Within diffusion Monte Carlo on cohesion (with LDA's fixed nodes), Cl2OF6 (#19) is found to have a DMC atomization energy per atom of 1.52 eV per atom. KMgP (P4/nmm) was studied in diffusion Monte Carlo on cohesion (with LDA's fixed nodes), where its DMC atomization energy per atom equals 2.75 eV per atom. AlBO3 (aluminum orthoborate) (#14) was studied in diffusion Monte Carlo on cohesion (with LDA's fixed nodes), where its DMC atomization energy per atom equals 6.62 eV per atom.